1. MeNH2 adsorbed on bare Cu(111), undissociated, 1.14 molecules/nm²: vdW-DF2 minimum N-Cu distance between adsorbate N and surface Cu 2.21 Å